With r2SCAN meta-GGA, we obtain for Y3Mn3S8 [R-3m] a mean net atomic charge of Y from Bader analysis of 2.03 e, a mean net atomic charge of Mn from Bader analysis of 1.31 e and a mean net atomic charge of S from Bader analysis of -1.25 e.
Calculations on the dysprosium iridium germanide DyIrGe2 [Immm] with r2SCAN meta-GGA yield a mean net atomic charge of Dy from Bader analysis of 1.66 e, a mean net atomic charge of Ir from Bader analysis of -1.38 e and a mean net atomic charge of Ge from Bader analysis of -0.14 e.
With r2SCAN meta-GGA, we obtain for laurionite-type lead hydroxyiodide a mean net atomic charge of Pb from Bader analysis of 1.30 e, a mean net atomic charge of O from Bader analysis of -1.24 e, a mean net atomic charge of H from Bader analysis of 0.57 e and a mean net atomic charge of I from Bader analysis of -0.62 e.
With r²SCAN+rVV10, we obtain for BiSb3Te6 [R-3m] a mean net atomic charge of Bi from Bader analysis of 0.76 e, a mean net atomic charge of Sb from Bader analysis of 0.60 e and a mean net atomic charge of Te from Bader analysis of -0.43 e.
With r2SCAN meta-GGA, we obtain for Ni12CuZn3 intermetallic [P4/mmm] a mean net atomic charge of Ni from Bader analysis of -0.08 e, a mean net atomic charge of Cu from Bader analysis of 0.05 e and a mean net atomic charge of Zn from Bader analysis of 0.32 e.
With r2SCAN meta-GGA, we obtain for potassium dithionate [P321] a mean net atomic charge of K from Bader analysis of 0.91 e, a mean net atomic charge of S from Bader analysis of 3.29 e and a mean net atomic charge of O from Bader analysis of -1.40 e.
With r2SCAN meta-GGA, we obtain for Pr3Zn11 intermetallic [Immm] a mean net atomic charge of Pr from Bader analysis of 1.40 e and a mean net atomic charge of Zn from Bader analysis of -0.38 e.
Calculations on the hafnium zirconium carbide HfZrC [P3m1] with r2SCAN meta-GGA yield a mean net atomic charge of Hf from Bader analysis of 1.00 e, a mean net atomic charge of Zr from Bader analysis of 1.24 e and a mean net atomic charge of C from Bader analysis of -2.24 e.
Calculations on VNi9In2 intermetallic [P4/mmm] with r2SCAN meta-GGA yield a mean net atomic charge of V from Bader analysis of 1.16 e, a mean net atomic charge of Ni from Bader analysis of -0.25 e and a mean net atomic charge of In from Bader analysis of 0.54 e.
Calculations on the lithium samarium sulfide LiSmS2 [R-3m] with r2SCAN meta-GGA yield a mean net atomic charge of Li from Bader analysis of 0.91 e, a mean net atomic charge of Sm from Bader analysis of 1.94 e and a mean net atomic charge of S from Bader analysis of -1.42 e.
Calculations on YTi3Fe8 intermetallic [R3m] with r2SCAN meta-GGA yield a mean net atomic charge of Y from Bader analysis of 1.44 e, a mean net atomic charge of Ti from Bader analysis of 1.21 e and a mean net atomic charge of Fe from Bader analysis of -0.63 e.
Calculations on the barium strontium iridium germanide BaSrIrGe [R3m] with r²SCAN+rVV10 yield a mean net atomic charge of Ba from Bader analysis of 0.96 e, a mean net atomic charge of Sr from Bader analysis of 0.85 e, a mean net atomic charge of Ir from Bader analysis of -1.51 e and a mean net atomic charge of Ge from Bader analysis of -0.31 e.